{"compound": "rhombohedral Cu5Co2(11-20) slab", "space_group": "R-3m, #166", "system": "thickness t = 5.0 Å", "method": "r2SCAN", "specific surface energy [J m⁻²]": 2.04}
{"compound": "rhombohedral AlCo3Sc2", "space_group": "R-3m, #166", "system": "substitutional cadmium impurity at the aluminum site (Cd_Al), substitution level 1/4", "method": "r2SCAN", "near-E_F spin polarization [%]": -23.92, "net magnetic moment of the simulation cell (spin only) [Bohr magnetons]": 15.59, "largest local magnetic moment (spin contribution) [Bohr magnetons]": 1.665}
{"compound": "rhombohedral Sn2NbS6", "space_group": "R-3, #148", "method": "r2SCAN", "electronic DOS in a window of about ±0.4 eV centered on the Fermi energy [states/eV per atom]": 0.240}
{"compound": "monoclinic GaIn6As5Sb2", "space_group": "Cm, #8", "system": "neutral indium-site vacancy (V_In) (site 6 of 6), 42 atoms per supercell", "method": "PBEsol", "calculated E_gap (HOMO-LUMO) [eV]": 0.000}
{"compound": "rhombohedral AgAu2RhSc4(10-10) slab", "space_group": "R-3m, #166", "system": "thickness t = 5.4 Å", "method": "r2SCAN+SOC", "workfunction [eV]": 3.42}
{"compound": "trigonal AgKSiF6", "space_group": "P312, #149", "method": "HSE03", "calculated widest band gap in the vicinity of the Fermi level [eV]": 5.084, "calculated E_gap (HOMO-LUMO) [eV]": 5.084}
{"compound": "orthorhombic GaAuSe2", "space_group": "Pna21, #33", "method": "r2SCAN", "calculated smallest direct gap [eV]": 1.616}
{"compound": "tetragonal PtIr(100) slab", "space_group": "P4/nmm, #129", "system": "thickness t = 8.2 Å", "method": "HISS+SOC", "workfunction [eV]": 5.13}
{"compound": "monoclinic CuAuK4As2", "space_group": "C2/m, #12", "system": "neutral potassium-site vacancy (V_K), 32-atom cell, chemical potentials of the pure elements", "method": "rev-vdW-DF2", "remark": "doubtful: it includes the strain energy of another functional's geometry", "E_form [eV]": 1.41}
{"compound": "cubic Os2Mo2V3Ta", "space_group": "Pn-3m, #224", "method": "PBEsol", "electronic DOS in a window of about ±0.4 eV centered on the Fermi energy [states/eV per atom]": 0.560, "excess enthalpy over a mechanical mixture of Fm-3m Ta2MoOs and Fm-3m V2MoOs [meV per atom]": 42.85}
{"compound": "PtPd3Ga4", "space_group": "R3", "system": "Al substituting for Ga (next to 6 Ga, 6 Pd and 1 Pt), 1 in 16", "method": "r2SCAN+SOC", "remark": "doubtful: it includes the strain energy of another functional's geometry", "ΔE_sub [eV]": -0.55}
{"compound": "tetragonal SnCs2Br4I2(100) slab", "space_group": "I4/mmm, #139", "system": "thickness t = 11.9 Å", "method": "r2SCAN+rVV10", "specific surface energy [J m⁻²]": 0.18}
{"compound": "Hg5Zn2Te7", "space_group": "F222", "method": "PBEsol", "remark": "doubtful: it relaxed to a cell whose proportions differ from the given one's by over 8%", "calculated E_gap (HOMO-LUMO) [eV]": 0.000}
{"compound": "Ag2SiS3", "space_group": "P21/c", "system": "Pt substituting for Ag (4-fold site), 1 in 8", "method": "r2SCAN+rVV10", "net magnetic moment of the simulation cell (spin only) [Bohr magnetons]": 1, "largest local magnetic moment (spin contribution) [Bohr magnetons]": 0.359}
{"compound": "wurtzite magnesium selenide", "system": "substitutional sulfur impurity at the selenium site (S_Se), dopant: S, 4.17%", "method": "sX-LDA", "calculated widest band gap in the vicinity of the Fermi level [eV]": 3.139, "calculated E_gap (HOMO-LUMO) [eV]": 3.139, "expt.": "undoped MgSe (zinc blende, F-43m): band gap = 4.05 eV (300 K)"}
{"compound": "V2Te3", "space_group": "R-3c", "method": "LDA", "electronic DOS in a window of about ±0.4 eV centered on the Fermi energy [states/eV per atom]": 0.759, "largest local magnetic moment (spin contribution) [Bohr magnetons]": 1.797}